formula  case  theory  remark  result
chlorine-covered silicon (001)-2×1 surface with its in-plane lattice parameter changed by +3.0%  reaction H2(g) + Cl* → H* + HCl(g) (exchange with a surface group; the two bonds swap partners) at a surface Si atom, 2.51 nm² cell  transition-state theory on RPBE//r2SCAN+rVV10  not checked against measurements  decadic logarithm of the rate per available site in 1/s, from the gas phase over the barrier, at 1 Torr and 400 °C -12.6; decadic logarithm of the rate per available site in 1/s, from the gas phase over the barrier, at 1 Torr and 600 °C -8.8; decadic logarithm of the rate per available site in 1/s, from the gas phase over the barrier, at 1 Torr and 800 °C -6.3; decadic logarithm of the rate per available site in 1/s, from the gas phase over the barrier, at 1 Torr and 1000 °C -4.6
OH-covered amorphous SiO2 (4.1 nm⁻²)  etch step (*O)2Si(OH)2 + HCl(g) → (*O)2SiCl(OH) + H2O(g) (HCl replacing OH), at a site where one Si atom starts bonded to O at 1.60, O at 1.63, O at 1.64, O at 1.64 Å, 1.45 nm² cell  transition-state theory on RPBE//r2SCAN+rVV10  r2SCAN+rVV10 missed its lab check on barriers; one patch of a glass that a learned potential made; one site of one small amorphous model; the surface is metastable, as it has a lower form  log10 of the rate in s⁻¹ at which a free site reacts over the barrier with the gas at 1 Torr, 25 °C -19.2; log10 of the rate in s⁻¹ at which a free site reacts over the barrier with the gas at 1 Torr, 250 °C -9.9; log10 of the rate in s⁻¹ at which a free site reacts over the barrier with the gas at 1 Torr, 600 °C -4.9
clean Si(001)-2×1 whose outermost atomic layer is Ge  reaction Ge2H6(g) → GeH3* + GeH3* (dissociative adsorption; the two halves go to facing atoms of two dimer rows) at whichever two nearby dimer atoms give the lowest path (bare Ge and bare Ge), 2.36 nm² cell  transition-state theory on r2SCAN+rVV10  this method missed its lab check on barriers  decadic logarithm of the rate per available site in 1/s, from the gas phase over the barrier, at 1 Torr and 400 °C 0.9; decadic logarithm of the rate per available site in 1/s, from the gas phase over the barrier, at 1 Torr and 600 °C 1.1; decadic logarithm of the rate per available site in 1/s, from the gas phase over the barrier, at 1 Torr and 800 °C 1.3; decadic logarithm of the rate per available site in 1/s, from the gas phase over the barrier, at 1 Torr and 1000 °C 1.4; log10 of the rate constant in s⁻¹ from the adsorbed state at 400 °C 7.5; log10 of the rate constant in s⁻¹ from the adsorbed state at 600 °C 8.6
4H-SiC(0001), with one F on each top Si atom  etch step (*C)3SiF + HF(g) → (*C)2SiF2 + *CH (HF breaking the Si-C back bond), 0.98 nm² cell  transition-state theory on HSE06-D3(BJ)//r2SCAN+rVV10  r2SCAN+rVV10 missed its lab check on barriers; on the hexagonally stacked one of this polytype's two terraces  log base 10 of the number of barrier crossings per second per open site from the gas at 25 °C and 1 Torr -42.2; log base 10 of the number of barrier crossings per second per open site from the gas at 250 °C and 1 Torr -23.1; log base 10 of the number of barrier crossings per second per open site from the gas at 600 °C and 1 Torr -12.9